the reaction CH3OH* → CH3O* + H* on Mo(110) precovered with 1.7 PhEt per nm², 1.75 nm² cell, PhEt: ethylbenzene; RPBE//rev-vdW-DF2 (remark: the search may have missed a lower arrangement of the layer; the reactant is unbound in this method, so this means little); forward barrier Ea,fwd, referenced to the adsorbed reactant: 0.33 eV
decomposition of adsorbed cyclo[CH2CH2CH2CH2CH2CH2] to adsorbed cyclo[CH2CH2CH2CH2CH2CH] and adsorbed H on Si-terminated tetragonal WSi2(112); RPBE//rev-vdW-DF2 (remark: the reactant is unbound in this method, so this means little); forward barrier Ea,fwd, referenced to the adsorbed reactant: 1.56 eV
the reaction Al(N(CH3)2)3Cl* → Al(N(CH3)2)3* + Cl* on Al/Ir-terminated IrAl(110); rev-vdW-DF2 (remark: this method missed its lab check); forward barrier Ea,fwd, referenced to the adsorbed reactant: 1.10 eV
elementary step *Al(N(CH3)2)F → *Al(N(CH3)2) + *F on the Al termination of Al3Ta(110); rev-vdW-DF2 (remark: this method missed its lab check); forward barrier Ea,fwd, referenced to the adsorbed reactant: 0.87 eV
Nb(CH3O)5* dissociation to Nb(CH3O)4* + CH3O* on NbSi2(10-12)-Si; rev-vdW-DF2 (remark: this method missed its lab check; the saddle has no imaginary mode on a rigid slab); forward barrier Ea,fwd, referenced to the adsorbed reactant: 0.12 eV; TS energy vs. gas-phase reactant: -2.39 eV
the reaction Rh(CH2CHCH2)* → Rh(CH2CHCH)* + H* on Rh(211); rev-vdW-DF2 (remark: this method missed its lab check); forward barrier Ea,fwd, referenced to the adsorbed reactant: 0.43 eV
SiHN(C(CH3)(NCH3))(CH3)* → Me-amd* + SiH* on the Si-terminated CoSi2(111) surface, Me-amd: N,N'-dimethylacetamidinate; RPBE//rev-vdW-DF2; forward barrier Ea,fwd, referenced to the adsorbed reactant: 1.21 eV
H-elimination step cyclo[CCH2CH2CCHCH2CH2CH]* → cyclo[CCCH2CH2CCHCH2CH2]* + H* on an Ir(211) slab; r2SCAN+rVV10//rev-vdW-DF2 (remark: the same calculation in rev-vdW-DF2 missed its lab check; the top lies below the separated reactants or products); forward barrier Ea,fwd, referenced to the adsorbed reactant: -0.09 eV